Simulation summary

## monoclinic Cd$_{2}$Pb$_{4}$Te$_{5}$Se (space group C2/m, monoclinic)
PET-MAD-S 1.6 (machine-learned potential) results
remark: doubtful: the cell and its end members may not have kept one structure
energy of mixing from Pb2CdSe3 and Pb2CdTe3 in the Immm structure: 7.279 meV/atom